First-principles data

Co7 V1 (P-6m2, #187), Fe-for-Co substitution (site 2 of 3), on 1 of 21 sublattice sites; DFT (PBEsol) (remark: doubtful); substitution energy E_sub 0.13 eV
Mg1 N4 Sc2 Ta1 (P2/m, #10), W-for-Ta substitution, on 1 of 4 sublattice sites; DFT (r2SCAN); substitution energy E_sub 2.23 eV
Ge1 Nb2 (I4/mcm, #140), Zr-for-Nb substitution, on 1 of 16 sublattice sites; PET-OMAD-S (machine-learned potential); substitution energy E_sub -0.45 eV
ordered Mg0.4Zn0.6S0.2Se0.8 (R3m, #160), Cd-for-Mg substitution (site 2 of 2), on 1 of 8 sublattice sites; r2SCAN+rVV10; substitution energy E_sub 1.51 eV
MgZn2O3 (Amm2), Mn substituting for Zn (site 3 of 4), 1 in 8; optB88-vdW (remark: doubtful: it includes the strain energy of another functional's geometry); substitution energy E_sub 0.27 eV
In2 Sb1 Se1 (P4/mmm, #123), Sn-for-In substitution (next to 2 Sb and 4 Se), on 1 of 16 sublattice sites; PET-MAD-S 1.6 (machine-learned potential); substitution energy E_sub 0.33 eV
C2 Ti1 W1 (Pmm2, #25), Zr-for-Ti substitution, on 1 of 8 sublattice sites; r2SCAN+SOC; substitution energy E_sub 0.33 eV
B2 O6 Pt1 Sr1 (R-3, #148), Zn-for-B substitution, on 1 of 8 sublattice sites; MACE-MPA-0 (machine-learned potential); substitution energy E_sub 4.08 eV
A15 Nb3In, Ag-for-In substitution, on 1 of 8 sublattice sites; PET-OMat-S (machine-learned potential); substitution energy E_sub 0.81 eV
Bi1 La1 Li2 Se4 (P2/m, #10), P-for-Se substitution (next to 2 Bi, 1 La and 3 Li), on 1 of 16 sublattice sites; PET-OMat-S (machine-learned potential); substitution energy E_sub 1.89 eV
La3Ir8In (R3m), Ge substituting for In, 1 in 4; DFT (PBEsol); substitution energy E_sub 0.25 eV
As5 Ga3 In3 P1 (Pm, #6), Sn-for-In substitution (next to 2 As and 2 P), on 1 of 6 sublattice sites; DFT (PBEsol) (remark: doubtful); substitution energy E_sub 0.85 eV